Calculated properties

1. clean TiN(100) surface, reaction MoCl5 → MoCl4* + Cl* at a full inhibitor layer of octylphosphonic acid (bound by OctPO3H2 → PC8H18O3* + ½ H2; 5.0 per nm²), less one molecule per cell,, 1.78 nm² cell, gas at 10 Pa: transition-state theory on r²SCAN+rVV10 (remark: not checked against measurements; an unconfirmed saddle; each molecule is taken to wait as the bound ion; the adsorbed precursor is ionized, so this holds only at about one per cell; with estimated vibrations) Arrhenius activation energy of the reaction from the adsorbed state (400 °C) 0.31 eV, log10 of the prefactor of the reaction from the adsorbed state in s⁻¹ (400 °C) 10.8, log10 of the rate constant of the reaction from the adsorbed state in s⁻¹ (400 °C) 8.5, log10 of the forward rate per site in s⁻¹, ignoring the reverse reaction (400 °C) 4.1
2. clean Cu(111), reaction SiMe2Cl2 → SiC2H6Cl* + Cl* (SiMe2Cl2 = dichlorodimethylsilane), 0.88 nm² cell: r²SCAN+rVV10 (remark: this method missed its lab check on barriers) activation barrier (from the adsorbed state) 0.88 eV, transition-state energy (relative to the separated reactants) 0.34 eV
3. amorphous HfO2 with 6.7 OH per nm², reaction O-H* + Hf(MeCp)2Me(OMe) → O-Hf(MeCp)2(OMe)* + CH4 (Hf(MeCp)2Me(OMe) = methoxo(methyl)bis(methylcyclopentadienyl)hafnium) at a full inhibitor layer of ethanol (bound by EtOH + OH* → C2H5O* + H2O; 5.9 per nm²), less one molecule per cell,, 1.19 nm² cell: r²SCAN+rVV10 (remark: not checked against measurements; a spectator ligand has slipped on or left its metal; one patch of a glass that a learned potential made) transition-state energy (relative to the separated reactants) 1.60 eV, activation barrier (from the adsorbed state) 2.56 eV, shift of the transition-state energy by the inhibitor (inhibited less uninhibited surface, each at its best site) 2.23 eV, reaction energy (from the separated reactants to the adsorbed products) -0.27 eV, reaction energy (from the separated reactants to the separated products) -0.33 eV
4. clean W(110), reaction Al(iBu)3 → C12H26Al* + H* (by C-H scission; Al(iBu)3 = triisobutylaluminium) at a full inhibitor layer of butanethiol (bound by BuSH → C4H9S* + ½ H2; 6.1 per nm²), 1.48 nm² cell, gas at 10 Pa: transition-state theory on rev-vdW-DF2//r²SCAN+rVV10 (remark: not checked against measurements; from a constrained structure, not a true saddle; the final products' energy is unknown; with estimated vibrations) log10 of the net rate per site in s⁻¹, ignoring competing reactions (150 °C) -59.0, log10 of the net rate per site in s⁻¹, ignoring competing reactions (250 °C) -48.5, log10 of the net rate per site in s⁻¹, ignoring competing reactions (350 °C) -41.3